Computed values

DFT (r2SCAN) run on rutile GeO₂ (space group P4₂/mnm, #136), V_Ge–Sb_Ge pair, charge -3 (remark: such values missed their lab check) finished: Ge 2p initial-state CLS (binding-energy scale, perfect-crystal reference) of one atom at a distance of 4.0 Å from the defect centre = -1.62 eV, initial-state Ge 2p core-level binding-energy shift relative to the perfect crystal, averaged over 2 atoms 4.1 Å from the defect center = -1.19 eV, Ge 2p initial-state CLS (binding-energy scale, perfect-crystal reference) of one atom at a distance of 4.4 Å from the defect centre = -0.44 eV